DFT results

1. WC-type NbN [P-6m2]: WC (remark: doubtful: it includes the strain energy of another functional's geometry) energy relative to the I41md structure -29.64 meV/atom